Computed values

With PET-OMat-S (machine-learned potential), we obtain for LaCu₃Sn₂ (P6/mmm) a formation energy from the elements of -0.16 eV atom⁻¹.
Calculations on TiNbAl₄ (Amm2) with revTPSS (remark: doubtful: it includes the strain energy of another functional's geometry) yield a formation energy from the elements of -0.41 eV atom⁻¹.
With GGA-PBEsol, we obtain for Nb₃WPt₄Si₄ (Pm) a formation energy from the elements of -0.74 eV atom⁻¹.
Calculations on PbHgAsBr (R3m) with PET-OMAD-S (machine-learned potential) yield a formation energy from the elements of -0.15 eV atom⁻¹.
With MACE-MPA-0 (machine-learned potential), we obtain for SnCdZn₂O₄ (Pm) a formation energy from the elements of -1.33 eV atom⁻¹.
Calculations on ordered In₀.₃₇₅Ga₀.₅Al₀.₁₂₅Se (P3m1) with r²SCAN+D3(BJ) (remark: doubtful: it includes the strain energy of another functional's geometry) yield a formation energy from the elements of -0.68 eV atom⁻¹.
With GGA-PBE, we obtain for Hg3S2Se (P3m1) (remark: doubtful: it includes the strain energy of another functional's geometry) a formation energy from the elements of -0.19 eV atom⁻¹.
With GGA-PBE, we obtain for ScNbP₂ (Pmc2₁) (remark: doubtful: it includes the strain energy of another functional's geometry) a formation energy from the elements of -0.94 eV atom⁻¹.
With r²SCAN+rVV10, we obtain for WHfSe₄ (P3m1) a formation energy from the elements of -0.86 eV atom⁻¹.
Calculations on SrTl2 (P63/mmc) with GGA-PBEsol yield a formation energy from the elements of -0.40 eV atom⁻¹.
Calculations on CdGeBi₂ (P-4m2) with LAK (remark: doubtful: it includes the strain energy of another functional's geometry) yield a formation energy from the elements of 0.37 eV atom⁻¹.
Calculations on InGaAlP₃ (P3m1) with PET-MAD-S 1.6 (machine-learned potential) yield a formation energy from the elements of -0.51 eV atom⁻¹.
With r²SCAN, we obtain for YbSnWO6 (P4mm) (remark: doubtful: it includes the strain energy of another functional's geometry) a formation energy from the elements of -2.40 eV atom⁻¹.
With revTPSS, we obtain for cubic perovskite lead hafnate (relaxed from Pm-3m) a formation energy from the elements of -2.58 eV atom⁻¹.
With r²SCAN, we obtain for NiAgAl₂ (R3m) (remark: doubtful: it includes the strain energy of another functional's geometry) a formation energy from the elements of -0.05 eV atom⁻¹.
With r²SCAN+rVV10, we obtain for GaB3N2Sb2 (P3m1) (remark: doubtful: it includes the strain energy of another functional's geometry) a formation energy from the elements of 0.32 eV atom⁻¹.